Calculations on HoTe2O5Cl (P-1) with r2SCAN+rVV10 yield a mean electron mass of 0.89 m_e. Calculations on KAuH2Cl8 (P-1) with r2SCAN+rVV10 yield a mean electron mass of 9.70 m_e. With r2SCAN+rVV10, we obtain for C₇H₇N₃OS (P1̄) a mean electron mass of 4.00 m_e. Calculations on UAcBa₂O₆ (P2₁/c) with r2SCAN+U yield a mean electron mass of 2.20 m_e. Calculations on BiNa₂CsBr₆ (R3) with r2SCAN+rVV10 yield a mean electron mass of 3.30 m_e. With r²SCAN, we obtain for CdLaSbO (P4/nmm) a mean electron mass of 1.10 m_e. With r²SCAN, we obtain for mercury(II) metavanadate (Pbca) a mean electron mass of 3.80 m_e. With r²SCAN, we obtain for Cm₂O₂S (P3̄m1) a mean electron mass of 1.10 m_e. With r2SCAN+rVV10, we obtain for Cs3Dy3ZrS8 (R-3m) a mean electron mass of 0.64 m_e. With r2SCAN+rVV10, we obtain for SCl2 (P212121) a mean electron mass of 2.10 m_e. With r2SCAN+U, we obtain for TlVW2O8 (P-3m1) a mean electron mass of 26.00 m_e. With r²SCAN, we obtain for BaInTaO5 (C2/c) a mean electron mass of 0.49 m_e. With r2SCAN+rVV10, we obtain for PaSc₂Rb₂S₆ (C2/m) a mean electron mass of 1.50 m_e. Calculations on Na₂K₃RbBr₆ (C2/m) with r2SCAN+rVV10 yield a mean electron mass of 0.38 m_e. Calculations on Pb₂Tl₂Se₃ (C2/m) with r2SCAN+rVV10 yield a mean electron mass of 0.18 m_e. Calculations on InPSeS3 (P1) with r2SCAN+rVV10 yield a mean electron mass of 1.10 m_e. Calculations on NaPuO3 (Pnma) with r²SCAN yield a mean electron mass of 2.60 m_e. With r2SCAN+rVV10, we obtain for C₁₆H₁₉NO₄ (P2₁) a mean electron mass of 42.00 m_e. With r²SCAN, we obtain for CuBaNaF₆ (P312) a mean electron mass of 35.00 m_e. With r²SCAN, we obtain for ZrHfCaBaO₆ (F4̄3m) a mean electron mass of 0.56 m_e. With r²SCAN, we obtain for Ba₂H₃Br (P3̄m1) a mean electron mass of 0.54 m_e. With r2SCAN+U, we obtain for CoCdLa₂O₆ (R3̄) a mean electron mass of 2.30 m_e. With r2SCAN+rVV10, we obtain for Sr8P5Cl (I-4) a mean electron mass of 0.58 m_e. With r2SCAN+rVV10, we obtain for Ba2MgS3 (Pnma) a mean electron mass of 0.50 m_e. With r2SCAN+rVV10, we obtain for defect chalcopyrite mercury gallium telluride (I4̄) a mean electron mass of 0.17 m_e. Calculations on CdTl₂Br₈ (C2/m) with r2SCAN+rVV10 yield a mean electron mass of 0.41 m_e. With r2SCAN+rVV10, we obtain for C₃H₄AgN₃ (Pna2₁) a mean electron mass of 1.00 m_e. With r2SCAN+rVV10, we obtain for C₇H₈N₂O₃S (P1̄) a mean electron mass of 10.00 m_e. Calculations on C₁₀H₁₈N₄O₂ (P2₁2₁2) with r2SCAN+rVV10 yield a mean electron mass of 7.00 m_e. With r²SCAN, we obtain for Ba4SrH10 (R-3m) a mean electron mass of 0.57 m_e. Calculations on Cr₂Ba₂RbCl₁₁ (I4/mmm) with r2SCAN+U+rVV10 yield a mean electron mass of 2.30 m_e. With r²SCAN, we obtain for Dy2MoO6 (C2/c) a mean electron mass of 10.00 m_e.